Calculated properties

| crystal | space group | system | method | mean lattice thermal conductivity at 300 K by the Boltzmann equation in a learned potential [W/(m K)] | lattice thermal conductivity in its best direction at 300 K by the Boltzmann equation in a learned potential [W/(m K)] | lattice thermal conductivity in its worst direction at 300 K by the Boltzmann equation in a learned potential [W/(m K)] | ratio of the best direction's lattice thermal conductivity to the worst's at 300 K by the Boltzmann equation in a learned potential | mean lattice thermal conductivity with one isotope of each element at 300 K by the Boltzmann equation in a learned potential [W/(m K)] | mean width of the phonons, as a share of their frequency, at 300 K by the Boltzmann equation in a learned potential [%] |
|---|---|---|---|---|---|---|---|---|---|
| ErInO<sub>3</sub> | P6<sub>3</sub>cm | temperature: 300 | Boltzmann equation in PET-OMat, on a structure that the potential relaxed and DFT didn't | 7.55 | 9.25 | 6.70 | 1.38 | 7.62 | 2.3 |
| As<sub>2</sub>BeCa<sub>2</sub> | P-6m2 | temperature: 300 | Boltzmann equation in PET-MAD, on a structure that the potential relaxed and DFT didn't | 4.98 | 6.37 | 2.22 | 2.86 | 5.00 | 1.8 |
| delafossite CuCoO2 | R-3m | temperature: 300 | Boltzmann equation in PET-MAD, on a structure that the potential relaxed and DFT didn't | 104.51 | 111.7 | 100.92 | 1.11 | 107.37 | 1.6 |
| GaTaO4 | Cmmm | temperature: 300 | Boltzmann equation in PET-OMAD, on a structure that the potential relaxed and DFT didn't | 14.89 | 23.99 | 6.44 | 3.72 | 14.94 | 2.5 |
| CeY2O4Cl2 | I4/mmm, tetragonal | temperature: 300 | Boltzmann equation in PET-OMat (on a structure that the potential relaxed and DFT didn't) | 3.80 | 5.20 | 1.00 | 5.19 | 3.80 | 3.3 |
| As<sub>2</sub>Cs<sub>2</sub>Sn | Ibam | temperature: 300 | Boltzmann equation in PET-OMAD, on a structure that the potential relaxed and DFT didn't | 0.51 | 0.92 | 0.25 | 3.74 | 0.51 | 5.6 |
| BaHf(BO3)2 | R-3 | temperature: 300 | Boltzmann equation in PET-OMat, on a structure that the potential relaxed and DFT didn't | 2.08 | 2.27 | 1.71 | 1.32 | 2.11 | 4.5 |
| PbBiScS4 | Pnma | temperature: 300 | Boltzmann equation in PET-OMAD, on a structure that the potential relaxed and DFT didn't | 0.96 | 1.57 | 0.65 | 2.40 | 0.96 | 4.7 |